Calculated properties

G0W0@r2SCAN (with r2SCAN's spin-orbit coupling added) predicts that radium hafnium oxide (Ra₂HfO₄) [I4/mmm] has a theoretical least direct gap by G0W0 with spin-orbit coupling of 5.26 eV and a theoretical excess of the least direct gap over the band gap by G0W0 with spin-orbit coupling of 0.07 eV.
G0W0@r2SCAN (with r2SCAN's spin-orbit coupling added) gives silver niobate [R3c] a theoretical least direct gap by G0W0 with spin-orbit coupling of 3.57 eV and a theoretical excess of the least direct gap over the band gap by G0W0 with spin-orbit coupling of 0.03 eV.
G0W0@r2SCAN (with r2SCAN's spin-orbit coupling added) predicts that lanthanum gallium garnet [Ia3̄d] has a theoretical least direct gap by G0W0 with spin-orbit coupling of 5.32 eV and a theoretical excess of the least direct gap over the band gap by G0W0 with spin-orbit coupling of 0.00 eV.
G0W0@r2SCAN (with r2SCAN's spin-orbit coupling added) gives Ca₃As₂O₆ [R3̄] a theoretical least direct gap by G0W0 with spin-orbit coupling of 6.01 eV and a theoretical excess of the least direct gap over the band gap by G0W0 with spin-orbit coupling of 0.23 eV.